With r²SCAN, we obtain for Ge1 O8 Rb3 Tl3 [R-3m] an electron effective mass in the ab plane of 0.29 m0 and an electron effective mass along c of 0.46 m0.
With r²SCAN, we obtain for Ag1 Li5 Se3 [C2/c] an effective electron mass at 9° to the ab-plane normal of 0.24 m0 and a m$_e$* perpendicular to that axis of 0.30 m0.
With r²SCAN, we obtain for Na1 O12 P4 Tb1 [P2$_1$/c] a m$_e$* at 4° from a of 0.54 m0, an effective electron mass at 4° to the ab-plane normal of 0.56 m0 and an effective mass of electrons along the crystallographic b axis of 0.57 m0.
With r²SCAN+rVV10, we obtain for C16H15BrN2OS2 [P-1] an electron mass parallel to the a-axis of 1.3 m0.
With r²SCAN+rVV10, we obtain for SrS2 [C2/c] an electron mass parallel to the a-axis of 0.17 m0, an effective mass of electrons along the crystallographic b axis of 0.64 m0 and a m$_e$* (⊥ ab) of 8.9 m0.
Calculations on Ca(N$_3$)$_2$·2H$_2$O [P2$_1$/c] with r²SCAN+rVV10 yield a m$_e$* at 4° from a of 3.7 m0, an effective electron mass at 4° to the ab-plane normal of 8.2 m0 and an effective mass of electrons along the crystallographic b axis of 10 m0.
Calculations on Cr1 Li4 O6 Ta1 [C2] with r²SCAN+U yield an effective mass of electrons along the crystallographic b axis of 1.2 m0, a conduction-band effective mass 9° off the bc-plane normal of 3.0 m0 and an electron mass 9° off the c-axis of 10 m0.
With r²SCAN+rVV10, we obtain for C6H8N10O10 [P-1] an effective electron mass at 6° to the ab-plane normal of 4.5 m0, a conduction-band effective mass 17° off the bc-plane normal of 8.9 m0 and an electron effective mass at 5° from the b axis of 17 m0.